Calculated properties

When hexagonal Ba3Co(CN)3 [P63/m, No. 176] is calculated with r2SCAN, the average vibrational frequency of the barium atoms is 89 1/cm, the average vibrational frequency of the cobalt atoms is 273 1/cm, the average vibrational frequency of the carbon atoms is 716 1/cm and the average vibrational frequency of the nitrogen atoms is 487 1/cm.

We ran r2SCAN on monoclinic CuCdAlS3 [Cm, No. 8] and found that its average vibrational frequency of the copper atoms is 109 1/cm, its average vibrational frequency of the cadmium atoms is 99 1/cm, its average vibrational frequency of the aluminum atoms is 320 1/cm and its average vibrational frequency of the sulfur atoms is 269 1/cm.

When hexagonal CaNi2Si [P63/mmc, No. 194] is calculated with r2SCAN, the average vibrational frequency of the calcium atoms is 154 1/cm, the average vibrational frequency of the nickel atoms is 192 1/cm and the average vibrational frequency of the silicon atoms is 284 1/cm.

When orthorhombic ZnFeF4 [Cmmm, No. 65] is calculated with r²SCAN+U, the average vibrational frequency of the zinc atoms is 187 1/cm, the average vibrational frequency of the iron atoms is 220 1/cm and the average vibrational frequency of the fluorine atoms is 283 1/cm.